Computed values

Crystal, Space group, System, Functional, Remark, Result
diamond-cubic Ge, Fd-3m, "P on Ge's site next to Si on Ge's site, at the measured lattice, charge +1, C3v symmetry, local vibrational mode: the 3rd highest of 3, 2-fold degenerate", DFT-r2SCAN, -, ²⁸Si→³⁰Si isotope shift of the harmonic frequency for the defect's Si atom -0.8 cm⁻¹
4H-SiC, -, "B_C–F_i pair, 4H polytype, charge +1, Cs symmetry, local vibrational mode: the highest of 2, mainly a stretch of F-B", DFT-r2SCAN, may lie within the host's longitudinal optical band, ¹¹B→¹⁰B isotope shift of the harmonic frequency for the defect's B atom 22.9 cm⁻¹